{"formula": "Si(100)-(2×1), with one H on each dimer atom", "case": "etch step (*O)(*Si)(*SiH)SiF + HF(g) → (*Si)(*SiH)SiF2···*OH (HF adding across the Si-O back bond; O inserted in one of its back bonds), 1.18 nm² cell", "xc": "r2SCAN+rVV10", "remark": "its k-points omit Γ, so the gap may be too wide", "position of the slab's highest filled level prior to reaction, with the vacuum level set to zero [eV]": -5.55, "vacuum-aligned LUMO level of the starting slab [eV]": -3.70}
{"formula": "gaseous GeMe(OMe)", "case": "name: methoxo(methyl)germanium", "xc": "ωB97M-V//ωB97X-D3(BJ)", "Ge 4p AO contribution to the ionized MO (vertical ionization) [%]": 36, "Ge 4s AO contribution to the ionized MO (vertical ionization) [%]": 21, "C 2p AO contribution to the ionized MO (vertical ionization) [%]": 20, "O 2p AO contribution to the ionized MO (vertical ionization) [%]": 13, "H 1s AO contribution to the ionized MO (vertical ionization) [%]": 4, "root-mean-square (RMS) radius of the orbital from which the electron is removed in vertical ionization [Å]": 1.8}
{"formula": "gaseous FeCpH(CO)", "case": "name: carbonyl(cyclopentadienyl)hydridoiron", "xc": "ωB97X-D3(BJ)", "Hirshfeld charge of the iron atom [e]": 0.12, "Hirshfeld partial charge on the cyclopentadienyl (Cp) ligand [e]": 0.00, "Hirshfeld charge on the terminal H atom bonded to the central Fe [e]": -0.12, "q_Hirshfeld(CO) [e]": 0.00, "Hirshfeld spin population ρ_spin(Fe)": 1.99, "Hirshfeld spin population ρ_s(Cp)": 0.07}
{"formula": "gas-phase reaction InH2(SMe) → InH + MeSH", "xc": "transition-state theory on CCSD(T)//PBE0-D3(BJ)", "remark": "not checked against measurements", "decadic logarithm of k∞ in s⁻¹ at a temperature of 200 °C": -7.0, "decadic logarithm of k∞ in s⁻¹ at a temperature of 300 °C": -3.4, "decadic logarithm of k∞ in s⁻¹ at a temperature of 400 °C": -0.9}
{"formula": "beta-gallium sesquioxide", "sg": "C2/m, monoclinic", "case": "N_i, charge +3, atom: Ga with 5 O at 1.89 to 2.04 Å, 4.1 Å from the defect", "xc": "PBEsol ΔSCF on r2SCAN geometries", "remark": "such values missed their lab check, which had only other elements; metastable, as the same atoms form a lower defect", "Ga 2p core-level shift relative to the same site in the perfect crystal [eV]": 1.27, "Ga 2p binding energy minus its site-averaged value in the defect-free lattice [eV]": 1.20}
{"formula": "OH-terminated m-HfO2(-111) (terminal OH: 2.3 nm⁻², bridging OH: 2.3 nm⁻²)", "case": "C atom (in C6H16HfN2; bonded to 2 H, N and C; C-N 1.45 Å, C-C 1.52 Å) of the adsorbed product of the step O-H* + O-Hf(NEtMe)3* → (O)2Hf(NEtMe)2* + HNEtMe (earlier: Hf(NEtMe)4 binds at O-H and loses NEtMe as HNEtMe), θ = 0.76 nm⁻²", "xc": "HSE06 ΔSCF on r2SCAN+rVV10 geometries", "remark": "not checked against measurements; the product may have lower forms", "C 1s core-level shift with respect to C bound to 2 H, N and C in gaseous TEMAH [eV]": -0.10}
{"formula": "BaSnO3 (perovskite)", "case": "(001) film at +3% biaxial strain, space group Fmmm, pseudocubic axes a ≤ b", "xc": "DFT-LDA", "remark": "the same calculation in r2SCAN+rVV10 missed its lab check; its symmetry isn't settled; r2SCAN+rVV10 missed a lab check of how strain shifts anatase's soft mode", "a-axis soft-mode frequency [cm⁻¹]": 125, "wavenumber of the soft transverse optical phonon polarised along b [cm⁻¹]": 120, "soft-mode wavenumber along c [cm⁻¹]": 119}
{"formula": "a 6-atom Mo cluster on monolayer 1T-HfS2", "case": "unreacted with the surface", "xc": "HSE06+D3(BJ)//r2SCAN+rVV10", "remark": "the same calculation in r2SCAN+rVV10 missed its lab check; rests on an intact structure that is metastable against reacting with the surface; the flat form isn't level", "energy of the heaped or upright form less the flat-lying form [eV]": -1.40}
{"formula": "electron-induced heterolytic cleavage RuI4 → RuI3⁺ + I⁻ in the gas phase", "xc": "CCSD(T)//ωB97X-D3(BJ)", "remark": "not checked against measurements; a ground state's spin is unsure", "reaction threshold energy from thermochemistry at 0 K [eV]": 7.20}
{"formula": "low-density a-InGaZnO4 (ρ = 5.24 g/cm³)", "case": "O atom (bonded to 1 In and 2 Zn; 2.80 Å from the defect) at interstitial H (charge -1; as H on metal; nearest metals Zn at 1.8 Å, In at 1.9 Å, Zn at 2.7 Å, Ga at 2.7 Å and In at 2.8 Å)", "xc": "DFT (r2SCAN)", "remark": "not checked against measurements; a learned potential made the glass; usually not the lowest form at this charge; includes a lasting rearrangement of the glass; without the cell's charged background, about 0.2 eV higher per unit of positive charge; with the core hole its sign may differ", "O 1s XPS binding energy shift (initial-state approximation) referenced to the mean of all O sites in the defect-free film [eV]": -0.69, "O 1s binding energy shift in the initial-state approximation, relative to the same atom without the defect [eV]": 0.05}
{"formula": "a free-standing (101) film of 8 cation layers cut from polar orthorhombic (Pca21) ZrO2", "case": "polar axis c, 1×2 cell, with 3 × (OH⁻ added on the positive face and H⁺ added on the negative face) per 74 Å² cell", "xc": "r2SCAN+rVV10", "remark": "not checked against measurements", "interlayer spacing between cation layers 1 and 2 (numbered from the positively polarized surface) [Å]": 1.744, "interlayer spacing between cation layers 2 and 3 (numbered from the positively polarized surface) [Å]": 1.776, "interlayer spacing between cation layers 3 and 4 (numbered from the positively polarized surface) [Å]": 1.807, "interlayer spacing between cation layers 4 and 5 (numbered from the positively polarized surface) [Å]": 1.840, "interlayer spacing between cation layers 5 and 6 (numbered from the positively polarized surface) [Å]": 1.788, "interlayer spacing between cation layers 6 and 7 (numbered from the positively polarized surface) [Å]": 1.894}
{"formula": "4H-carborundum", "sg": "P6_3mc, hexagonal", "case": "Al_Si-v_C complex, polytype: 4H, defect charge: 0, total spin: 1/2, C site: hexagonal, Si site: quasi-cubic, approx. defect point group: Cs", "xc": "DD-PBE0 on HSE06 geometries", "N↑ − N↓ summed over all Al atoms [electrons]": 0.03, "N↑ − N↓ summed over all C atoms [electrons]": 0.26, "N↑ − N↓ summed over all Si atoms [electrons]": 0.72}
{"formula": "a-InGaZnO (In:Ga:Zn = 10:1:1)", "case": "O atom (bonded to 4 In at 2.10 to 2.37 Å), defect-free quenched configuration #1", "xc": "HSE06 on r2SCAN geometries", "remark": "such values missed their lab check; a learned potential made the glass", "C_Q(¹⁷O) [MHz]": 1.43}
{"formula": "free pair of neutral chlorine and rhodium atoms", "case": "lowest electronic state found, unrestricted calculation", "xc": "scalar-relativistic r2SCAN", "total spin squared ⟨S²⟩ at an interatomic distance of 2 Å": 2.01}
{"formula": "monoclinic P21/c Hf0.5Zr0.5O2 co-doped with Sc (6.25%) and Ta (6.25%) on the cation sublattice", "case": "zero external stress, random alloy modelled by one Hf14Zr14Sc2Ta2O64 SQS", "xc": "DFT-LDA", "remark": "not checked against measurements", "pseudocubic short-axis length [Å]": 5.054, "pseudocubic lattice parameter b_pc, with a_pc ≤ b_pc ≤ c_pc [Å]": 5.148, "longest pseudocubic lattice parameter [Å]": 5.215}
{"formula": "(0001) surface of cobalt with all fcc hollow sites occupied by hydrogen atoms", "case": "reaction BuSH → SH* + C4H9* (BuSH = butanethiol), 0.84 nm² supercell", "xc": "r2SCAN+rVV10", "Bader atomic charge of the Co atom taking part in the reaction, at the transition state [e]": 0.48, "Bader atomic charge of the C atom taking part in the reaction, at the transition state [e]": -0.11, "Bader atomic charge of the S atom taking part in the reaction, at the transition state [e]": -0.19}
{"formula": "fcc Cu(110) slab with a clean, flat surface", "case": "cell cross-section parallel to the surface: 108 Å²", "xc": "DFT (r2SCAN)", "remark": "not checked against measurements", "k∥-conserving fraction of electron reflection": 1, "interband reflection probability of electrons": 0.00}
{"formula": "the gas-phase dissociative ionization e⁻ + TaCl(OMe) → Ta(OMe) + Cl⁺ + 2 e⁻", "xc": "CCSD(T)//ωB97X-D3(BJ)", "remark": "not checked against measurements; a ground state's spin is unsure; spin-contaminated", "reaction threshold energy from thermochemistry at 0 K [eV]": 18.20}
{"formula": "θ-aluminum(III) oxide", "sg": "C2/m, monoclinic", "case": "Si_Al-v_O complex, lowest-energy structure taken separately for each charge", "xc": "hybrid DFT (HSE06)", "remark": "not checked against measurements", "lowest diagonal component of the elastic dipole tensor in its principal axes, for charge state +1 and a Fermi level at the valence band edge (positive if it swells the crystal) [eV]": -10.2, "intermediate principal value of the elastic dipole tensor (positive = expansive) for charge state +1, Fermi level at the VBM [eV]": -6.1, "maximum eigenvalue of the elastic dipole tensor P_ij for q = +1 and E_F = E_VBM (positive = expansive) [eV]": 1.7}
{"formula": "a-InGaZnO (In:Ga:Zn = 4:1:1)", "case": "O atom (bonded to 3 In and 1 Ga; 3.88 Å from the defect) at interstitial H (charge -1; as a hydroxyl; nearest metals Ga at 2.5 Å, In at 2.6 Å, In at 2.7 Å, Ga at 2.8 Å and In at 3.1 Å)", "xc": "DFT (r2SCAN)", "remark": "not checked against measurements; a learned potential made the glass; metals trap two of the electrons, and in HSE06 such forms are almost never as stable as charge +1; includes a lasting rearrangement of the glass; without the cell's charged background, about 0.2 eV higher per unit of positive charge; with the core hole its sign may differ", "O 1s XPS binding energy shift (initial-state approximation) referenced to the mean of all O sites in the defect-free film [eV]": 0.30, "O 1s binding energy shift in the initial-state approximation, relative to the same atom without the defect [eV]": 0.33}
{"formula": "reaction MoCp(CO)2(NO)* → Mo(CO)2(NO)* + (Cp)* on Mo(110)", "xc": "RPBE//rev-vdW-DF2", "remark": "it probably has a faster way to split; DFT didn't follow the whole path", "E_a from the adsorbed reactant [eV]": 2.76, "transition-state energy referenced to the vapour-phase reactant [eV]": -0.74}
{"formula": "gaseous TaCl3(OtBu)⁻", "case": "singlet, anion of: (tert-butoxo)trichlorotantalum", "xc": "PBE0-D3(BJ)//ωB97X-D3(BJ)", "ΔE(singlet → triplet) excluding zero-point energy [eV]": 0.09}
{"formula": "amorphous In-Ga-Zn oxide (In:Ga:Zn = 5:1:6)", "case": "In atom (bonded to 6 O; 2.64 Å from the defect) at interstitial H (charge +1; as a hydroxyl; nearest metals In at 2.6 Å, In at 2.6 Å, In at 2.7 Å, In at 2.8 Å and Zn at 3.5 Å)", "xc": "DFT (r2SCAN)", "remark": "not checked against measurements; a learned potential made the glass; includes a lasting rearrangement of the glass; without the cell's charged background, about 0.2 eV higher per unit of positive charge; with the core hole its sign may differ", "In 1s XPS binding energy shift (initial-state approximation) referenced to the mean of all In sites in the defect-free film [eV]": -0.09, "In 1s binding energy shift in the initial-state approximation, relative to the same atom without the defect [eV]": 0.20}
{"formula": "(010) surface of YF3", "case": "reaction Y* + 3 F* + Si(CH3)3(OCH3)(g) → Y vacancy + YF2(OCH3)(g) + SiF(CH3)3(g) at a top Y atom (originally bonded to 8 F), 1.66 nm² surface cell", "xc": "ωB97M-V//r2SCAN+rVV10", "remark": "r2SCAN+rVV10 missed its lab check on which materials etch", "overall reaction energy, normalised to the number of atoms removed [eV]": 6.69}